r2SCAN predicts that Pd5AuSn4 (Immm) has a volume-normalised absorption cross-section of a small spherical particle in water over 400–700 nm of 21 μm²/μm³ and a volume-normalised absorption cross-section of a small spherical particle in water over 700–1350 nm of 4.2 μm²/μm³.